Computed values

In₂Ga₂SbAs₃ (Pm) | GGA-PBEsol | bulk modulus B_0 57 GPa
Cd₂STe (Cm), (010) plane strained biaxially by +3%, remaining dimensions unchanged | r²SCAN | theoretical E_g 0.35 eV